monoclinic Hf₂Zr₂S₅Se₃ (space group Pm, #6), [100], [010] shear strain component = +3% | LDA | theoretical band gap 0.3 eV